Calculated properties

Task: estimate the r2SCAN + T-matrix and Boltzmann transport result for a Mn-for-In substitution (Mn$_{\mathrm{In}}$) in bixbyite In$_2$O$_3$ in Ia-3 (indium site with C2 site symmetry, charge +1, 3 unpaired electrons, no scattering by free carriers, 1e20 defects per cm³) (remark: this method missed its lab check on dopants that give free carriers; the defect's scattering is probably a little low; leaves out scattering by the defect's spin or reorientation).
Answer: LTC at 300 K with the defect modelled solely by changes in interatomic force constants 12.6 W m⁻¹ K⁻¹

Task: estimate the PBE0-D3(BJ)//ωB97X-D3(BJ) (ωB97X-V for some structures) result for the gas-phase silylation NiCl2 + SiH2Cl2 → Ni(SiHCl2)Cl + HCl (remark: not checked against measurements; the saddle lies below the separated products).
Answer: ΔH‡ (298 K, singlet path, vs. separated reactants) 63.0 kJ mol⁻¹

Q: What does DFT-HSE06 give for K at an interstitial site (K$_{\mathrm{i}}$) in BN in F-43m?
A: The closest potassium–boron distance, charge state +1 is 1.60 Å.

Q: What does HSE06 on r2SCAN geometries give for an In atom (bonded to 6 O; to 5 O without the defect; 3.71 Å from the defect) at an O vacancy holding two H (charge 0; as two H on metals; the missing O was bonded to 2 In and 1 Ga; nearest metals Ga at 1.9 Å, In at 2.0 Å, In at 2.1 Å, In at 3.4 Å and In at 3.8 Å) in a-InGaO (In:Ga = 2:1) (remark: such values missed their lab check, which had only other elements; a learned potential made the glass; the structure isn't a minimum in HSE06; includes a lasting rearrangement of the glass)?
A: The C_Q (e²qQ/h) of ¹¹⁵In is 393 MHz.

Task: estimate the HISS result for a Mn-for-Al substitution (Mn$_{\mathrm{Al}}$) in wurtzite AlN (total magnetic moment 4 μB for q = 0 and 5 μB for q = -1) (remark: such values missed their lab check).
Answer: photoluminescence linewidth at 0 K for recombination of a conduction-band electron with the defect in charge state 0 0.66 eV and free-to-bound emission linewidth at 0 K (hole capture in charge state -1) 0.57 eV

Task: estimate the DFT-HSE06 result for an O atom (bonded to 3 Al at 1.88 to 1.95 Å and 1 Zn at 2.22 Å; 5.1 Å from the defect's centre; 0.6 Å into the amorphous Al2O3 from the interface) at an O vacancy (charge 0; 1.0 Å into the amorphous InGaZn4O7 from the interface) in a stack of amorphous Al$_2$O$_3$ on an amorphous InGaZn$_4$O$_7$ substrate (remark: one small model of the interface; includes a wider rearrangement of the stack; atoms move off their sites).
Answer: q$_{IAO}$(O) in the ground state -0.93 e

Q: What does DFT-r2SCAN give for a Zn atom (bonded to 4 O; 3.68 Å from the defect) at interstitial H (charge -1; as H on metal; nearest metals In at 1.8 Å, In at 1.9 Å, In at 3.0 Å, In at 3.4 Å and Zn at 3.7 Å) in a-InZnO (In:Zn = 2:1) (remark: such values missed their lab check; a learned potential made the glass; usually not the lowest form at this charge; includes a lasting rearrangement of the glass)?
A: The ⁶⁷Zn quadrupole coupling constant (C_Q) is 32.2 MHz and the electric-field-gradient (EFG) asymmetry η is 0.24.

Task: estimate the DFT-r2SCAN result for a Ga atom (bonded to 4 O at 1.82 to 1.89 Å) in a-InGaO (In:Ga = 1:2) (undefected host, quenched structure no. 3) (remark: such values missed their lab check; a learned potential made the glass).
Answer: ⁷¹Ga quadrupolar coupling constant C_Q 20.2 MHz and electric-field-gradient (EFG) asymmetry η 0.27

Q: What does RPBE at r2SCAN's lattice give for a S–Lu defect pair (S$_{\mathrm{O}}$–Lu$_{\mathrm{Hf}}$) in monoclinic HfO$_2$ (charge +3, at a 3-fold site of O, C1 symmetry, local vibrational mode: the highest of 2, mainly a stretch of O-S) (remark: its lab check passed, but had no case like this)?
A: The ν$_{harm}$ is 864 cm-1.

Task: estimate the PBEsol on rescaled r2SCAN geometries result for a freestanding 0.43-nm-thick (10-10)-oriented thin film of Al$_3$Cu$_2$ in P-3m1 (conduction along [1-210] at 300 K, 4 layers of atoms, each face ending in aluminum) (remark: not checked against measurements).
Answer: ballistic electrical conductance per unit transverse length 6.82 G₀/nm, ballistic conductance per unit area 1.24 ×10¹⁵ S/m², area-normalized ballistic conductance relative to bulk 2.14 and relative conductivity σ/σ$_{bulk}$ (constant-τ approximation, same τ for both) 2.39

Q: What does HSE06 on r2SCAN geometries give for Si_Ga substitutional defect in the Ga core of a pure-edge Lomer dislocation in AsGa in F-43m (Burgers vector 1/2⟨110⟩, line along ⟨110⟩, glide plane (001), core structure: 5/7 ring, one defect per 16.0 Å of line) (remark: the same calculation in r2SCAN missed its lab check in Si; includes the potential of a charged line, which depends on the cell; the crystal between the cell's cores is strongly sheared)?
A: The defect–dislocation binding energy at E$_F$ = E$_V$ + 0.28 eV, positive for attraction is 1.07 eV and the defect–dislocation binding energy at E$_F$ = E$_V$ + 0.69 eV, positive for attraction is 1.07 eV.

Task: estimate the r2SCAN ΔSCF on r2SCAN+rVV10 geometries result for a C atom (bonded to 2 F and 2 C; C-F 1.33 Å, C-C 1.57 to 1.58 Å; one of 3 alike) of intact adsorbed octafluorocyclobutane on clean (0001) surface of β-Si$_3$N$_4$ (surface concentration Γ = 0.67 nm⁻²) (remark: not checked against measurements; the surface is metastable, as it has a lower form; at best metastable, as a reacted form is lower).
Answer: initial-state part of the C 1s shift (relative to C bonded to 2 F and 2 C in gaseous C4F8) 0.86 eV

Q: What does DFT-PBEsol give for Cr segregated to the coincidence interface between Mo(110) and Si-terminated 3C-SiC(111) (Γ = 1/0.84 atoms/nm², 6:5 interface supercell, twisted by 19.5°, SiC lattice strained 2.3% and 0.2%) (remark: the same calculation in r2SCAN missed its lab check; an idealized interface, with no sites tried inside the SiC)?
A: The ΔW$_{sep}$ per solute atom (Rice-Wang), solute on the Mo fracture surface, negative for embrittlement is -0.02 eV.

Task: estimate the DFT-r2SCAN result for Cr at the coincidence interface of Ir(111) with Ti-terminated TiN(111) (substituting on the most open Ir site, one solute atom per 1.02 nm², matched at 16:13 surface cells, rotated by 13.9°, TiN strained by 0.8% and 0.8%) (remark: not checked against measurements; an idealized interface, with no sites tried inside the TiN).
Answer: energy change on moving the solute from a substitutional site in bulk Ir to the segregation site 1.02 eV

Task: estimate the DFT-HSE06 result for interstitial H near the a-La$_2$O$_3$/a-SiO$_2$ interface (charge-dependent bonding (+1: 1 La + 1 O, -1: 3 La), 3.0 Å within a-La$_2$O$_3$ from interface 2) (remark: one site in one model; shallow levels aren't counted; its depth differs with its charge).
Answer: stable defect charge at E$_F$ − E$_V$ = 0, with E$_V$ that of a-La$_2$O$_3$ 1 e and stable charge q with the Fermi energy at the amorphous La$_2$O$_3$ conduction-band edge -1 e

Task: estimate the PBE0-D3(BJ)/SMD//B3LYP-D4 with no outer waters result for the aqueous conversion of [CeCl2(OH)(H2O)4]⁺ (pentagonal bipyramidal, singlet) to [CeCl2(OH)(H2O)5]⁺ (dodecahedral, singlet) (atom balance closed with H2O(liq)) (remark: not checked against measurements).
Answer: ΔG° at 25 °C 13.8 kJ mol⁻¹